compound & functional & result \\
\hline
In for Si in plane 2 (site 4, with 3 Ti and 2 Si as neighbours) at a contact of amorphous Ti0.50Si0.50 on Si, sample 11 & r2SCAN (VASP, relaxed, spin orbit: False) & segregation energy relative to the bulk -1.84 eV; change in n-type Schottky barrier height -0.00672 eV; volume change on adding the dopant 3.63 Å3 \\
Se for Si in the film (site 6, with 7 Ti and 2 Si as neighbours) at a contact of amorphous Ti0.50Si0.50 on Si, wide sample 3 & PET-MAD (a learned potential, unrelaxed) & segregation energy relative to the bulk -0.865 eV \\
Si$_{0.5}$Ge$_{0.5}$/amorphous Ti$_{0.50}$(Si,Ge)0.50 interface (sample 1) with Ga in place of Si at site 1 of layer 4 (neighboring atoms: 2 Ge and 2 Si) & HSE06 with spin–orbit coupling & segregation energy relative to the bulk -0.291 eV; change in n-type Schottky barrier height 0.881 eV \\